Calculated properties

| crystal | symmetry | case | method | remark | result | lab value |
|---|---|---|---|---|---|---|
| tetragonal hafnium oxide | - | Co substituting for Hf (CoHf), with 25% cobalt | HISS | doubtful | theoretical width of the largest electronic gap close to E$_F$ 3.015 eV | undoped HfO2 (monoclinic, P21/c): band gap 5.7 eV |
| Ca$_2$Pt$_7$CuP$_3$ | #119 | - | LDA | - | density of states within about 0.4 eV of the Fermi energy 0.437 states/eV per atom | - |
| Cr$_2$Ta$_2$C$_3$ | #12 | (110) surface plane, t$_{film}$ = 8.6 Å | r²SCAN | - | work function 3.30 eV | - |
| LaFeCoAsN | #36 | - | MACE-MPA-0 (machine-learned potential) | - | polycrystalline shear modulus in the Voigt-Reuss-Hill approximation 57.98 GPa; VRH Young's modulus 148.4 GPa; maximum zone-centre vibrational frequency of the computational cell 501.1 cm⁻¹; LaCo$_2$AsN–LaFe$_2$AsN mixing energy (Cmcm endmembers as reference) 4.056 meV/atom; polycrystalline Poisson's ratio ν (Hill average) 0.280; longitudinal acoustic velocity (polycrystalline average) 4.865 km/s | - |